Calculated properties

Within SCAN+rVV10, ZrHfNi2Ge4 (space group #99) is found to have a computed energy gap of 0.0 eV.
KLi2P (space group #225) was studied in HSE06 hybrid DFT, where its computed energy gap equals 2.8 eV.
Within DD-RSH-CAM, Ga2Al3P5 (space group Cm) is found to have a computed energy gap of 2.3 eV.
Ga3Al2As5 (space group #119) (in the unit cell of Ga3Al2P5) was studied in DSH, where its computed energy gap equals 1.9 eV. Experimentally, Al0.40Ga0.60As (alloy, F-43m) has a band gap of 1.92 eV (film, 296 K, band-edge photoluminescence peak energy, composition by AES).
GaAsS4 (space group #82) (under an applied pressure of 4.5 GPa) was studied in r2SCAN0, where its computed energy gap equals 3.3 eV.
Sc3Pd (space group #71) was studied in r2SCAN meta-GGA, where its computed energy gap equals 0.0 eV.
Within DFT (PBEsol), SnPbSeTe (space group #25) is found to have a computed energy gap of 0.0 eV.
aluminum antimonide (AlSb) ((110) plane strained biaxially by +0.75%) was studied in GLLB-SC, where its computed energy gap equals 2.0 eV. As measured, unstrained AlSb (F-43m) has a band gap of 1.62 eV (300 K).
Al3AsSb2 (space group #156) was studied in MGGAC, where its computed energy gap equals 1.7 eV.
Zr2SnS5Te (space group #1) was studied in optB86b-vdW, where its computed energy gap equals 0.2 eV.
Within mBEEF, RbTlPdF3Br (space group #6) ((001) plane strained biaxially by -2%) is found to have a computed energy gap of 1.9 eV.
Within HSE06 hybrid DFT, RuTe5 (space group #65) (under an applied pressure of 1.5 GPa) is found to have a computed energy gap of 0.0 eV.